DFT results

Within r2SCAN on HSE06 geometries, an Al-on-Zr substitution neighboring a W-on-Hf substitution in HfZrO₄ [#7] (polar orthorhombic phase, Hf and Zr in alternate (001) planes, charge +2, spin 1/2, about C1 symmetry, nucleus: Zr with 7 O at 2.06 to 2.30 Å, 3.64 Å from the atom with the most spin) (remark: the isotropic part lacks core polarization; in a test radical the isotropic part was over 25% off the all-electron value) is found to have a ⁹¹Zr dipolar hyperfine term T (A∥ = a_iso + 2T) of -0.29 MHz.

Within r2SCAN on HSE06 geometries, a Mg-on-Zr substitution neighboring a Ta-on-Zr substitution in m-ZrO₂ (charge -2, spin 1/2, about C1 symmetry, nucleus: Zr with 7 O at 1.98 to 2.37 Å, 3.87 Å from the atom with the most spin) (remark: hardly checked against measurements for such a metal; the isotropic part lacks core polarization; in a test radical the isotropic part was over 25% off the all-electron value) is found to have a ⁹¹Zr dipolar hyperfine term T (A∥ = a_iso + 2T) of 1.44 MHz.